We ran r²SCAN disordered spins on LaMn2Si2 (I4/mmm) (transition: Néel) and found that its mean-field Néel temperature from disordered spins is 821 K.